Relaxed structures from a DFT study of Pt(MeCp)Me3 adsorbed on hydroxylated bixbyite Y2O3(111), with 3.1 bridging OH per nm²

They can include metastable forms and reference structures, such as a clean host or a free molecule. Learned potentials proposed many of the starting structures, and made any amorphous part.

A slab (C9H28O78PtY48), relaxed in r2SCAN+rVV10 with the first 49 atoms held:
164
Lattice="14.9658 0 0 -7.4829 12.9608 0 0 0 32" pbc="T T F"
H -1.825 3.313 5.002
H 5.525 9.718 5.001
H -3.696 12.884 5
H 0.259 6.599 5.153
H -1.896 9.438 5.152
H 1.629 9.884 5.155
O -1.912 3.443 5.949
O 5.454 9.578 5.948
O -3.539 12.895 5.947
O 0.044 6.606 6.089
O -1.782 9.615 6.089
O 1.737 9.692 6.09
O 3.625 6.319 6.573
O -3.821 6.657 6.573
O 0.195 12.936 6.573
O 10.947 0.073 6.771
O 9.253 3.142 6.771
O 2.075 3.438 6.77
O 5.58 3.372 6.772
O 7.615 6.438 6.772
O 9.425 9.44 6.77
Y -1.958 5.545 7.085
Y 3.656 8.487 7.086
Y -1.699 11.879 7.085
Y 3.739 2.058 7.239
Y 7.326 2.067 7.162
Y 11.31 2.204 7.24
Y 9.509 5.306 7.162
Y 5.612 5.577 7.162
Y 7.397 8.688 7.24
Y 1.765 5.472 7.426
Y -0.001 8.637 7.362
Y -3.624 8.691 7.426
Y 1.857 11.748 7.427
Y 0.221 2.395 7.503
Y -5.519 11.567 7.505
Y 5.295 11.95 7.504
O 1.839 0.818 7.775
O 13.335 1.179 7.775
O 7.274 10.954 7.776
O 5.481 0.798 8.087
O 11.531 4.343 8.086
O -0.264 4.528 8.118
O 5.435 7.81 8.087
O 3.69 10.464 8.118
O -3.429 10.92 8.118
O -1.657 7.545 8.301
O 1.773 7.75 8.301
O -0.12 10.617 8.302
O 7.572 2.315 9.306
O 5.708 5.242 9.306
O 9.174 5.397 9.307
O 11.028 1.927 9.477
O 3.641 2.44 9.475
O 7.78 8.583 9.479
O 2.044 5.151 9.641
O -4.039 8.608 9.644
O 1.994 12.147 9.645
O 0.228 2.149 9.736
O -5.738 11.684 9.736
O 5.503 12.08 9.738
Y 2.1 0.946 10.113
Y 13.094 1.343 10.114
Y 7.251 10.664 10.114
Y 5.617 1.339 10.188
Y 10.992 4.188 10.187
Y 5.839 7.42 10.188
Y 0.004 4.324 10.33
Y -3.742 10.792 10.323
Y 3.732 10.799 10.331
Y 7.484 4.317 10.359
Y 9.131 1.216 10.482
Y 3.976 4.437 10.478
Y 1.879 7.282 10.53
Y 9.344 7.296 10.486
Y -2.105 7.685 10.534
Y 0.231 10.936 10.537
O -0.227 6.488 10.912
O 1.974 9.509 10.909
O -1.749 9.915 10.907
O 4.024 0.021 11.011
O 12.93 3.472 11.015
O 5.489 9.459 11.015
O 7.188 0.062 11.184
O 11.312 6.186 11.185
O 3.951 6.695 11.18
O 5.79 3.226 11.389
O 9.275 3.392 11.391
O 7.39 6.332 11.393
O 13.182 0.865 12.354
O 1.64 1.102 12.351
O 7.62 10.977 12.355
O 0.27 4.133 12.544
O -4.047 10.656 12.533
O 9.539 0.832 12.576
O 3.443 4.271 12.571
O 9.477 7.84 12.588
O 3.755 11.118 12.553
O 1.658 7.437 12.832
O -1.86 7.808 12.829
O 0.21 10.654 12.857
Y 2.167 9.612 13.148
Y -1.97 10.024 13.138
Y -1.759 3.164 13.222
Y -0.208 6.259 13.162
Y 5.623 9.852 13.22
Y -3.869 12.902 13.217
Y 7.481 12.958 13.29
Y 3.661 6.409 13.417
Y -3.746 6.572 13.414
Y 0.086 12.918 13.422
Y 9.356 3.052 13.541
Y 5.451 3.324 13.54
Y 7.642 6.571 13.544
Y 11.311 0.148 13.575
Y 1.958 3.084 13.575
Y 9.178 9.725 13.576
O 7.35 2.194 13.921
O -2.063 5.206 13.898
O 9.39 5.263 13.922
O 5.716 5.49 13.922
O 4.02 8.554 13.896
O -1.945 12.147 13.872
O 3.814 1.962 14.095
O 11.355 2.317 14.098
O 7.283 8.672 14.104
O -0.049 2.032 14.565
O 5.74 11.896 14.568
O -5.698 11.979 14.567
O 1.97 5.179 14.696
O -3.886 8.711 14.711
O 1.994 12.078 14.753
H -1.376 8.101 15.184
H 0.592 10.003 15.369
H -0.276 2.036 15.499
H 5.857 11.695 15.5
H -5.564 12.172 15.498
H 1.809 5.423 15.61
C -0.451 8.035 15.745
H -3.776 8.72 15.666
H 1.927 12.022 15.709
C 0.598 9.023 15.835
H 3.649 8.905 16.262
C -0.081 6.941 16.564
H -0.675 6.05 16.714
C 1.612 8.518 16.696
C 2.908 9.175 17.023
H -2.407 10.172 16.963
H 2.812 10.262 17.018
C 1.182 7.237 17.164
H 1.743 6.595 17.828
H -1.294 11.276 17.793
Pt -0.395 8.808 17.932
C -1.798 10.311 17.859
H 3.272 8.864 18.003
H -2.442 10.301 18.738
H -2.522 7.62 18.898
H 1.124 10.59 19.071
C -1.585 7.936 19.361
C 0.414 9.874 19.489
H -1.061 7.064 19.757
H -0.347 10.415 20.05
H -1.803 8.622 20.178
H 0.934 9.188 20.159

A slab (C9H28O78PtY48), relaxed in r2SCAN+rVV10 with the first 49 atoms held:
164
Lattice="14.9658 0 0 -7.4829 12.9608 0 0 0 32" pbc="T T F"
H -1.825 3.313 5.002
H 5.525 9.718 5.001
H -3.696 12.884 5
H 0.259 6.599 5.153
H -1.896 9.438 5.152
H 1.629 9.884 5.155
O -1.912 3.443 5.949
O 5.454 9.578 5.948
O -3.539 12.895 5.947
O 0.044 6.606 6.089
O -1.782 9.615 6.089
O 1.737 9.692 6.09
O 3.625 6.319 6.573
O -3.821 6.657 6.573
O 0.195 12.936 6.573
O 10.947 0.073 6.771
O 9.253 3.142 6.771
O 2.075 3.438 6.77
O 5.58 3.372 6.772
O 7.615 6.438 6.772
O 9.425 9.44 6.77
Y -1.958 5.545 7.085
Y 3.656 8.487 7.086
Y -1.699 11.879 7.085
Y 3.739 2.058 7.239
Y 7.326 2.067 7.162
Y 11.31 2.204 7.24
Y 9.509 5.306 7.162
Y 5.612 5.577 7.162
Y 7.397 8.688 7.24
Y 1.765 5.472 7.426
Y -0.001 8.637 7.362
Y -3.624 8.691 7.426
Y 1.857 11.748 7.427
Y 0.221 2.395 7.503
Y -5.519 11.567 7.505
Y 5.295 11.95 7.504
O 1.839 0.818 7.775
O 13.335 1.179 7.775
O 7.274 10.954 7.776
O 5.481 0.798 8.087
O 11.531 4.343 8.086
O -0.264 4.528 8.118
O 5.435 7.81 8.087
O 3.69 10.464 8.118
O -3.429 10.92 8.118
O -1.657 7.545 8.301
O 1.773 7.75 8.301
O -0.12 10.617 8.302
O 7.571 2.312 9.308
O 5.701 5.239 9.307
O 9.169 5.39 9.306
O 11.027 1.925 9.478
O 3.639 2.442 9.479
O 7.778 8.581 9.476
O 2.043 5.155 9.645
O -4.042 8.609 9.643
O 1.993 12.151 9.643
O 0.23 2.148 9.736
O -5.735 11.684 9.738
O 5.507 12.08 9.734
Y 2.101 0.944 10.115
Y 13.095 1.342 10.112
Y 7.254 10.662 10.114
Y 5.614 1.343 10.187
Y 10.991 4.188 10.188
Y 5.837 7.42 10.188
Y 0.004 4.324 10.329
Y -3.739 10.788 10.332
Y 3.737 10.8 10.321
Y 7.481 4.315 10.36
Y 9.131 1.216 10.486
Y 3.971 4.441 10.487
Y 1.874 7.29 10.536
Y 9.341 7.292 10.48
Y -2.111 7.684 10.533
Y 0.225 10.937 10.532
O -0.231 6.488 10.91
O 1.978 9.518 10.904
O -1.749 9.907 10.912
O 4.027 0.021 11.017
O 12.931 3.469 11.012
O 5.491 9.457 11.013
O 7.185 0.067 11.185
O 11.308 6.185 11.18
O 3.946 6.7 11.187
O 5.783 3.228 11.394
O 9.273 3.388 11.393
O 7.384 6.327 11.39
O 13.183 0.862 12.353
O 1.644 1.106 12.356
O 7.62 10.979 12.354
O 0.27 4.132 12.543
O -4.035 10.652 12.548
O 3.776 11.132 12.529
O 9.535 0.824 12.588
O 3.433 4.283 12.587
O 9.464 7.837 12.573
O 1.648 7.455 12.839
O -1.865 7.8 12.834
O 0.207 10.662 12.83
Y 2.182 9.663 13.136
Y -1.761 3.158 13.218
Y -0.23 6.26 13.156
Y 5.625 9.852 13.22
Y -1.952 10.003 13.161
Y -3.861 12.897 13.223
Y 7.484 12.955 13.29
Y 3.656 6.429 13.419
Y -3.753 6.575 13.419
Y 0.083 12.915 13.41
Y 9.355 3.05 13.545
Y 5.447 3.329 13.544
Y 7.639 6.57 13.541
Y 11.319 0.142 13.573
Y 1.95 3.085 13.577
Y 9.177 9.714 13.577
O 7.346 2.192 13.924
O -2.076 5.193 13.88
O 9.382 5.258 13.923
O 5.706 5.496 13.924
O 4.002 8.573 13.889
O -1.94 12.142 13.9
O 3.81 1.965 14.103
O 11.353 2.308 14.101
O 7.277 8.669 14.096
O -0.049 2.03 14.568
O 5.743 11.898 14.567
O -5.693 11.978 14.57
O 1.897 5.224 14.722
O -3.975 8.657 14.706
O 2.012 11.948 14.701
H 0.958 7.77 15.082
H 0.054 10.336 15.343
H -0.286 2.032 15.499
H 5.842 11.686 15.499
H -5.588 12.187 15.502
H -3.718 8.619 15.63
H 2.004 11.794 15.65
H 1.856 5.338 15.676
C 0.104 8.099 15.665
C -0.371 9.455 15.81
C -0.726 7.274 16.466
H -3.217 10.673 16.543
H -0.637 6.202 16.575
C -1.475 9.453 16.701
H 2.821 9.229 16.843
H -1.75 11.568 16.879
C -1.688 8.096 17.118
C -2.278 10.642 17.106
H -2.469 7.754 17.782
C 2.349 9.539 17.779
H 2.27 10.628 17.815
Pt 0.46 8.726 17.861
H -2.521 10.613 18.169
H 2.001 6.729 18.564
H 2.965 9.205 18.614
C 1.265 7.315 19.117
H -0.129 10.858 19.24
H 0.459 6.666 19.462
C 0.226 9.873 19.55
H 1.75 7.771 19.979
H 1.161 9.987 20.097
H -0.514 9.403 20.201
